Within r²SCAN, a neutral Y vacancy in YAlSi2 [P-3m1] (32-atom cell) (remark: doubtful) is found to have a density of states within about 0.4 eV of the Fermi energy of 0.221 states/eV per atom.
The Ga_Au defect in Au2Cu [I4/mmm] (site fraction 1/18) was studied in GGA-PBEsol, where its substitutional energy equals -0.26 eV.
Within GGA-PBEsol, Sc3RhCo2Ge3 [Amm2] is found to have a lowest zone-centre optic mode frequency (negative when imaginary) of 81.33 cm-1.
Within r2SCAN+SOC, the Cu_Al defect in fluorite-type platinum dialuminide (site fraction 1/16) (remark: doubtful) is found to have a substitutional energy of 1.55 eV.
Within r²SCAN, Ni3CN [Cmcm] is found to have an optical reflectivity at a wavelength of 589 nm of 61.53 %, a RI at 589 nm of 3.443, a k (589 nm) of 4.007, a RI at 193 nm of 1.723 and a k (193 nm) of 1.576.
Within HSE06, Ga3Al2P3Sb2 [R3m] (remark: doubtful: it includes the strain energy of another functional's geometry) is found to have a formation enthalpy of -0.38 eV atom⁻¹.
Within LDA, a neutral Cr vacancy in CrS2 [R3m] (48-atom cell, S-rich) (remark: doubtful: it includes the strain energy of another functional's geometry) is found to have a defect formation enthalpy ΔH_f of 3.78 eV.
Within r²SCAN, the neutral Va_In defect (next to 4 Sb) in In3Al2AsSb4 [C2] (vs. pure elements, 30 atoms/cell) is found to have a defect formation enthalpy ΔH_f of 3.02 eV.
monoclinic NiCo2Se4 [C2/m] was studied in GGA-PBEsol, where its formation enthalpy equals -0.35 eV atom⁻¹.
Within HLE16, the Ga_Hg defect in Hg2ZnS3 [C2] (x_Ga = 25%) is found to have a theoretical maximum gap around the Fermi energy of 0.585 eV and a theoretical ε(lowest unoccupied) − ε(highest occupied) of 0.000 eV.
Ga2Te4S [C2/m] was studied in LDA, where its formation enthalpy equals -0.17 eV atom⁻¹.
FrICl2 [R-3m] was studied in r²SCAN, where its reciprocal of the direction-averaged inverse hole effective mass equals 1.584 m0.
Within SCAN, the N_As defect in Al3PAsSb [C222] (x_N = 25%) is found to have a theoretical maximum gap around the Fermi energy of 0.378 eV and a theoretical ε(lowest unoccupied) − ε(highest occupied) of 0.378 eV.
Within rVV10, the As_S defect (site 2 of 4) in SnBi4S7 [P-3m1] (site fraction 1/21) (remark: doubtful) is found to have a substitutional energy of 1.42 eV.
The neutral Va_Mg defect (next to 7 Cu, 1 Ir and 6 Mg) in Mg3IrCu2 [P-3m1] (48 atoms per supercell) was studied in r2SCAN+rVV10+SOC, where its density of states within about 0.4 eV of the Fermi energy equals 0.313 states/eV per atom.
Within r²SCAN, VMnRuZn [F-43m] (remark: doubtful) is found to have a density of states within about 0.4 eV of the Fermi energy of 0.622 states/eV per atom, a spin polarization near the Fermi level of -42.50 % and a maximum local spin moment of 3.329 Bohr magnetons.
The Pb_Pd defect in FePtPdCu [I-4m2] (site fraction 1/8) was studied in GGA-PBEsol, where its substitutional energy equals 1.56 eV.
Ag substituting for Pd in La2CoPdC [P4/mmm] (1 in 6) was studied in LDA, where its density of states within about 0.4 eV of the Fermi energy equals 0.582 states/eV per atom.
The (010) surface of wolframite-type GaTaO4 [P2/c] (11.2 Å film) was studied in SOGGA (remark: doubtful: it includes the strain energy of another functional's geometry), where its surface energy per unit area equals 1.39 J m-2.
Within GGA-PBEsol, the (1 0 0) face of Au4Ag3Sn2 [C2/m] (film thickness 8.7 Å) (remark: doubtful: the cells may differ in a second way, such as a distortion that only some of them made, so their differences needn't come from the stated change) is found to have a density of states within about 0.2 eV of the Fermi energy of 0.282 states/eV per atom.
Within r2SCAN+D3(BJ)-ATM, a neutral Se vacancy (site 5 of 7) in Zn8SSe7 [R3m] (48-atom cell, from the pure elements) is found to have a defect formation enthalpy ΔH_f of 3.89 eV.
Ni substituting for Zn (next to 4 Au and 4 Rh) in Rh3AuZn4 [Pmmm] (1 in 16) was studied in WC (remark: doubtful: it includes the strain energy of another functional's geometry), where its substitutional energy equals 1.27 eV.
The neutral Te_i defect in Cd5HgSe4Te2 [Cm] (vs. pure elements, 36 atoms/cell) was studied in r2SCAN+rVV10 (remark: doubtful: it includes the strain energy of another functional's geometry), where its defect formation enthalpy ΔH_f equals 1.57 eV.
The (1 0 0) face of UPS [P4/nmm] (film thickness 9.3 Å) was studied in GGA-PBEsol, where its surface energy per unit area equals 1.47 J m-2.
The neutral Va_P defect (site 1 of 2) in In3N2P [R3] (24 atoms per supercell) was studied in HSE06, where its theoretical maximum gap around the Fermi energy equals 0.322 eV and its theoretical ε(lowest unoccupied) − ε(highest occupied) equals 0.000 eV.
Within r²SCAN, Ga7N2P5 [I-4m2] is found to have a theoretical maximum gap around the Fermi energy of 0.769 eV and a theoretical ε(lowest unoccupied) − ε(highest occupied) of 0.769 eV.
The neutral Va_Cu defect (10-fold site) in Co3Cu3Al8 [P-1] (28 atoms per supercell) was studied in LDA, where its density of states within about 0.4 eV of the Fermi energy equals 0.389 states/eV per atom.
Within rMS-RPBEl, the neutral Pt_Si defect in Zr2PtSi2 [Immm] (vs. pure elements, 35 atoms/cell) (remark: doubtful: it includes the strain energy of another functional's geometry) is found to have a defect formation enthalpy ΔH_f of 0.38 eV.
The Sn_Co defect in Sr2CoNbO6 [Fm-3m] (site fraction 1/4) was studied in GAM, where its maximum local spin moment equals 2.831 Bohr magnetons.
Within HSE12, the (1 1 0) face of germanium ditelluride [I-42d] (film thickness 12.4 Å) is found to have an electron affinity (EA) of 4.67 eV.
The (1 1 0) face of AcSCl [F-43m] (film thickness 7.4 Å) was studied in GGA-PBEsol, where its electron affinity (EA) equals 1.77 eV.
Within PET-OMat-S (machine-learned potential), MgY2Te4 [C2/m] is found to have a K_0 of 32 GPa.